According to r2SCAN+rVV10, the band of the Al-Cl stretch of Cl bonded to Al and Mo (mixed with the Mo-Cl stretch of Cl bonded to Mo; one mode per cell) at the reacting site after the step MoO2Cl2 → MoO2Cl* + Cl* on clean (111) surface of aluminum (1.1 nm² per periodic cell) (remark: not checked against measurements; this method's intensities are noisy here, and weak ones by twofold or more; the product may have lower forms) has an IR intensity per cell from the dynamic dipole normal to the surface of 0.9 km/mol.

According to rev-vdW-DF2, AlHI on the (101) face of Al/Cu-terminated θ-CuAl$_2$ has a sum of net atomic Bader charges over the adsorbate of -0.05 e, an adsorbate-induced work function change, one adsorbate per 1.41 nm² of 0.29 eV and an ω$_{max}$ of the adsorbate (harmonic) of 1485 1/cm.